Crystal & Space group & Case & Method & Remark & Result \\
\hline
anatase TiO$_2$ & I4$_1$/amd, No. 141 & nitrogen on the oxygen site (N$_{\mathrm{O}}$), charge 0, spin 1/2, about C2v symmetry, nucleus: O with 3 Ti at 1.92 to 2.00 Å, 4.07 Å from the atom with the most spin & DFT-HSE06 & this charge is never the stable one & isotropic ¹⁷O hyperfine coupling a 1.53 MHz; axial ¹⁷O hyperfine coupling b (A∥ = a + 2b) -0.09 MHz; quadrupole coupling eQVzz/h of ¹⁷O -1.32 MHz; field-gradient asymmetry η 0.61; net spin on the atom (in its Voronoi cell) -0.002 electrons; net p spin on the atom (in its PAW sphere) -0.001 electrons \\
the reaction IrCl* + H* → Ir* + HCl* on Al/Ir-terminated IrAl(110) & - & - & harmonic transition-state theory on RPBE//rev-vdW-DF2 & - & log10 of the forward rate constant in s⁻¹ (200 °C, per site at unit coverages) -6.6; log10 of the forward rate constant in s⁻¹ (300 °C, per site at unit coverages) -3.1; log10 of the forward rate constant in s⁻¹ (400 °C, per site at unit coverages) -0.6; log10 of the backward rate constant in s⁻¹ (300 °C, per site at unit coverages) 12.2 \\
rhodium vacancy on the Rh/Si-terminated (010) face of RhSi in the MnP structure & - & ideal bulk-truncated surface & DFT-PBEsol & the same calculation in r2SCAN missed its lab check on pure metals' adatoms; a lower path may exist & migration barrier (across [100]) 2.84 eV; activation energy of diffusion, formation plus migration (across [100], stoichiometric crystal at 300 °C) 3.69 eV \\
zincblende SiGe & - & hydrogen–phosphorus defect pair (H$_{\mathrm{i}}$–P$_{\mathrm{Ge}}$), 0 charge state in the ordered alloy & DFT-r2SCAN & such values missed their lab check; one k-point can split like atoms by about 0.3 eV; the frozen core may make Si's shifts 10 to 20% too large & initial-state Si 2p binding-energy shift from the perfect crystal (one atom 0.8 Å from the defect's centre) -0.30 eV; initial-state Si 2p binding-energy shift from the perfect crystal (mean over 3 atoms 3.8 Å from the defect's centre) 0.37 eV; initial-state Si 2p binding-energy shift from the perfect crystal (mean over 3 atoms 4.0 Å from the defect's centre) -0.09 eV \\
gaseous InOI & - & name: iodooxoindium & ωB97M-V//ωB97X-D3(BJ) & - & change in the cation's energy on relaxing from the neutral's geometry (the cation is rearranged) -1.16 eV; change in the anion's energy on relaxing from the neutral's geometry -1.11 eV \\
single adatom of W on Mo(110) with one quarter of its top-layer sites taken by Co & - & - & DFT-PBEsol & not checked against measurements; the added element's arrangement is assumed & hopping diffusion barrier in the easiest direction 1.477 eV; barrier for exchange with a surface atom 0.945 eV \\
the aqueous conversion of [WO2(C3H3O4)(OH)(H2O)] (octahedral, singlet, ligand bound by 2 carboxyl O, protonated at carboxyl O) to [WO(C3H3O4)(OH)3(H2O)] (octahedral, singlet, ligand bound by 1 carboxyl O, protonated at carboxyl O) & - & balanced by liquid water; ligand, in any protonation state: malonate & ωB97M-V/SMD//B3LYP-D4 with 12 explicit outer waters and a learned potential's vibrations & not checked against measurements; unsure by about 10 kJ/mol & standard Gibbs energy change at 25 °C 13.0 kJ/mol \\
deprotonation of [WO$_2$(H$_2$PO$_4$)(OH)(H$_2$O)$_2$] to [WO$_2$(HPO$_4$)(OH)(H$_2$O)$_2$]⁻ and H⁺ in aqueous solution & - & ligand, in any protonation state: phosphate & DLPNO-CCSD(T)/CBS//B3LYP-D4 plus ωB97M-V/SMD solvation with no outer waters and a literature proton hydration energy & the same calculation in ωB97M-V/SMD missed its lab check; the method's mean absolute error on like measurements is 4.4 log units & pKa at 25 °C 1.3 \\
aqueous-phase scission of the germanium–silicon bond in Ge(SiH$_3$)(OH)$_2$-SiH$_3$ (a molecular model for SiGe) by the HF$_2$⁻ ion & - & no further explicit waters, etchant at 1 mol/L, associative path & r2SCAN-D4/SMD//B3LYP-D4 & this method missed its lab check; with so few waters the separated reactants lie too high, so the etchant seems too reactive & Gibbs energy of the reactant complex relative to the separated reactants (25 °C) -4.3 kJ/mol; Gibbs energy of the first transition state relative to the separated reactants (Ge-F forms, 25 °C) 44.2 kJ/mol; Gibbs energy of the first intermediate relative to the separated reactants (adduct, 25 °C) 15.9 kJ/mol; Gibbs energy of the second transition state relative to the separated reactants (Ge-Si breaks, 25 °C) 113.4 kJ/mol; Gibbs energy of the second intermediate relative to the separated reactants (with the bond broken and a new group on the center, 25 °C) 103.9 kJ/mol; Gibbs energy of the third transition state relative to the separated reactants (2 H transfers, 25 °C) 96.7 kJ/mol \\
HBr-modified wurtzite ZnO(10-10) (6.0 molecules/nm² adsorbed on the clean surface) & - & reaction HBr(g) → HBr(surface, split or whole), cell area 1.34 nm² & HSE06//r2SCAN+rVV10 & not checked against measurements; a rebuilt layer, which a real surface needn't reach & mean reaction energy (from zero up to this coverage) -1.93 eV; mean reaction energy (from 4.5 per nm² up to this coverage) -1.06 eV \\
diamond-cubic Ge & Fd-3m, No. 227 & silicon substitutional (Si$_{\mathrm{Ge}}$), ground-state configuration in each charge state & DFT-HSE06 & - & relaxation volume (charge 0) -3.5 Å³; slope of the formation energy with tensile biaxial strain in the (001) plane (charge 0) 20 meV/%; slope of the formation energy with tensile strain under uniaxial stress along [110] (charge 0) 10 meV/% \\
the reaction cod* + O* → cyclo[CH2CH2CHCHCH2CHCHCH]* + OH* on Rh(111) & - & cod: 1,5-cyclooctadiene & harmonic transition-state theory on r2SCAN+rVV10//rev-vdW-DF2 & the same calculation in rev-vdW-DF2 missed its lab check on barriers; the slab's lower magnetic state isn't used & log10 of the forward rate constant in s⁻¹ (200 °C, per site at unit coverages) 2.9; log10 of the forward rate constant in s⁻¹ (300 °C, per site at unit coverages) 4.7; log10 of the forward rate constant in s⁻¹ (400 °C, per site at unit coverages) 6.0; log10 of the backward rate constant in s⁻¹ (300 °C, per site at unit coverages) 0.6 \\
silicon-doped tetragonal-phase HfO$_2$ (P42/nmc), doping level 6.25% of cation sites & - & on a (001) polar-phase template at 0% epitaxial strain, in its own energetically favored orientation, one Hf$_{30}$Si$_2$O$_{64}$ quasirandom configuration & DFT-PBEsol & not checked against measurements; the tetragonal cell is distorted, and is tetragonal only on average & shortest edge of the pseudocubic cell 4.988 Å; middle edge of the pseudocubic cell 5.036 Å; longest edge of the pseudocubic cell 5.265 Å \\
gas-phase dissociation SnCl2(PMe3)⁺ → SnCl(PMe3) + Cl⁺ & - & - & ωB97M-V//ωB97X-D3(BJ) & not checked against measurements & dissociation energy at 0 K 9.09 eV \\
Be-substituted m-phase Hf$_{0.5}$Zr$_{0.5}$O$_2$ (P21/c) with a Be cation fraction of 9.38% and a compensating O-vacancy fraction of 4.69% & - & fully relaxed, single Zr$_{15}$Hf$_{14}$Be$_3$O$_{61}$ SQS & DFT-PBEsol & - & mean static permittivity (at fixed strain) 17.9; lowest principal static permittivity (at fixed strain) 15.7; middle principal static permittivity (at fixed strain) 18.5; highest principal static permittivity (at fixed strain) 19.5 \\
isolated Mo⁰–Au⁰ atom pair & - & most stable electronic state found within the spin-unrestricted approach & scalar-relativistic Hartree-Fock & unlike r2SCAN's & net number of unpaired spins (0.4 Å apart) 5; net number of unpaired spins (0.6 Å apart) 5; net number of unpaired spins (1.1 Å apart) 5; net number of unpaired spins (1.2 Å apart) 5 \\
amorphous In-Ga oxide (In:Ga = 3:1) & - & In atom (bonded to 6 O at 2.11 to 2.61 Å), defect-free, quenched sample 4 & r2SCAN with semicore states & such values missed their lab check, which had only other elements; a learned potential made the glass & quadrupole coupling C_Q of ¹¹⁵In 290 MHz \\
CoSi$_2$ & Fm-3m, No. 225 & free-standing (100) nanofilm (thickness 0.71 nm), 5 atomic layers thick, Si-terminated top and bottom, top side covered with 7.1 ordered N adatoms per nm² & PBEsol on rescaled r2SCAN geometries & - & density of states at the Fermi level (per atom of the conductor) 0.374 states/(eV atom) \\
melt-quenched amorphous InGaZnO$_4$ (quench rate 3 K/ps) & - & O atom (bonded to 2 In, 1 Ga and 1 Zn; 3.26 Å from the defect) at an O vacancy (charge 0; the missing O was bonded to 1 In, 1 Ga and 2 Zn; nearest metals In at 1.5 Å, Ga at 1.8 Å, Zn at 2.2 Å, Zn at 2.7 Å and Ga at 3.5 Å) & HSE06 on r2SCAN geometries & such values missed their lab check; a learned potential made the glass; includes a lasting rearrangement of the glass & quadrupole coupling C_Q of ¹⁷O 1.46 MHz \\
SiMe3(OMe) adsorbed on α-cristobalite SiO2(101) with 4.9 single silanols per nm² & - & non-dissociative adsorption, θ = 0.61 nm⁻² & r2SCAN+rVV10 & - & deformation energy of the surface 0.17 eV; deformation energy of the adsorbate 0.03 eV; interaction energy of the deformed adsorbate and surface -1.04 eV; nonlocal dispersion term of the adsorption energy -0.32 eV \\
P21/c-phase HfO$_2$ with 50% Zr on cation sites, the dopants filling adjacent cation planes in turn, with the plane normal along the polar phase's b axis & - & no external stress, supercell composition Hf$_{16}$Zr$_{16}$O$_{64}$ & DFT-r2SCAN & - & mean static permittivity (at fixed strain) 18.8; lowest principal static permittivity (at fixed strain) 15.5; middle principal static permittivity (at fixed strain) 19.6; highest principal static permittivity (at fixed strain) 21.4 \\
amorphous ZrF$_4$ model & - & reaction Zr(hfac)* + 3 F* → Zr vacancy + ZrF3(hfac)(g) at a top Zr atom (originally bonded to 6 F), cell area 1.39 nm² & rev-vdW-DF2//r2SCAN+rVV10 & not checked against measurements; one site of one small amorphous model & desorption energy of the etch product 2.55 eV \\
In & I4/mmm, No. 139 & body-centred tetragonal structure, in tension along [001], other stresses relaxed & RPBE & in r2SCAN the structure is unstable, or nearly so, even before it's strained & true tensile stress (at 15% tensile strain) 1.40 GPa; true tensile stress (at 17.5% tensile strain) 1.77 GPa; true tensile stress (at 20% tensile strain) 2.11 GPa; true tensile stress (at 22.5% tensile strain) 2.42 GPa; true tensile stress (at 25% tensile strain) 2.68 GPa; true tensile stress (at 27.5% tensile strain) 2.91 GPa \\
Σ15 (5-12)[11-2] symmetric tilt grain boundary in fcc Ir & - & - & PBEsol + Landauer transport & the same calculation in r2SCAN missed its lab check & specific resistance 0.496 fΩ m²; mean electron reflection probability 50.5 %; Landauer conductance per area 1.018 ×10¹⁵ S/m² \\